formula  symmetry  system  functional  remark  result
wurtzite AlN  P63mc  Zn on Al's site next to a vacancy of Al, charge -1, spin 3/2, about Cs symmetry, nucleus: N with 3 Al at 1.86 to 1.89 Å, 3.49 Å from the atom with the most spin, mean of 2 alike  HSE06  -  isotropic hyperfine parameter A$_{iso}$ of ¹⁴N 10.0 MHz; nitrogen-14 anisotropic hyperfine parameter (A∥ − a)/2 11.6 MHz; quadrupolar coupling constant C$_{Q}$ for nitrogen-14 5.10 MHz; quadrupolar asymmetry parameter η$_{Q}$ 0.03; spin density integrated over the atom's Voronoi cell 0.764 electrons; s-projected spin magnetization within the atom's PAW sphere 0.020 electrons
cubic boron nitride  -  Co-on-B substitution (CoB), charge -1, spin 3/2, about Td symmetry, nucleus: N with 4 B at 1.56 to 1.58 Å, 3.0 Å from the atom with the most spin, mean of 12 alike  HSE06  -  isotropic hyperfine parameter A$_{iso}$ of ¹⁴N 0.33 MHz; nitrogen-14 anisotropic hyperfine parameter (A∥ − a)/2 0.20 MHz; quadrupolar coupling constant C$_{Q}$ for nitrogen-14 -0.18 MHz; quadrupolar asymmetry parameter η$_{Q}$ 0.73; spin density integrated over the atom's Voronoi cell 0.005 electrons; net p-electron spin within the atom's projector augmented-wave sphere 0.003 electrons
gallium nitride  -  Zn-Mn pair (ZnGa–MnGa), charge -1, spin 2, about Cs symmetry, nucleus: N with 1 Mn at 1.89 Å, 2 Ga at 1.91 Å and 1 Zn at 2.09 Å, 1.89 Å from the atom with the most spin  r2SCAN on HSE06 geometries  in a test radical the isotropic part was over 25% off the all-electron value  isotropic hyperfine parameter A$_{iso}$ of ¹⁴N -0.18 MHz; nitrogen-14 anisotropic hyperfine parameter (A∥ − a)/2 -1.84 MHz